Simulation summary

Compound; Case; Theory; Remark; Threshold recoil energy [eV]; Minimum recoil energy for ejection over the removal energy at frozen geometry
surface obtained by adding 6.3 O atoms per nm² to bare Al(100); recoil ejection of O from the surface, O recoil perpendicular to and away from the surface, outermost site, 3 O–Al surface bonds, cell area 1.27 nm², 0 K; r²SCAN molecular dynamics; this method missed its lab check on differences between elements' cohesive energies; 10.6; 1.21
Ru(0001), with a quarter layer of O in hcp hollows (2×2); recoil ejection of O from the surface, O recoil perpendicular to and away from the surface, outermost site, 3 O–Ru surface bonds, cell area 1.01 nm², 0 K; r²SCAN molecular dynamics; this method missed its lab check on differences between elements' cohesive energies; 6.13; 1.03